DFT results

r²SCAN+rVV10 predicts that a bilayer of α-In2Se3-type Ga2S3 (fourfold side down) on α-In2Se3-type Ga2S3 (fourfold side up) sliding from AcBbA BcCaB to AcBbA CaAbC stacking (sites lettered from the bottom, anions in capitals) (remark: not checked against measurements) has a monolayer 2D elastic constant C12 of 47.9 N/m.